## RhZnTlSe₃ [No. 160]
r2SCAN results
ρ: 7.35 g/cm^3
energy above the convex hull of competing phases: 36 meV per atom
crystal binding energy relative to isolated atoms: 3.35 eV per atom

## Ba2PdH4 [P1]
r2SCAN+rVV10 results
ρ: 5.12 g/cm^3
energy above the convex hull of competing phases: 19 meV per atom
crystal binding energy relative to isolated atoms: 3.23 eV per atom

## CoVTi₄₇Ge₄₇ [No. 6]
r2SCAN results
ρ: 6.29 g/cm^3
crystal binding energy relative to isolated atoms: 4.90 eV per atom
DOS at the Fermi level: 0.302 per eV per atom

## scheelite-type lutetium orthovanadate [No. 88]
r2SCAN+U results
ρ: 7.09 g/cm^3
energy above the convex hull of competing phases: 19 meV per atom
experimental value: LuVO4 (zircon-type, I41/amd): density = 6.266 g/cm³ (single crystal, 296 K, X-ray density, single-crystal X-ray diffraction)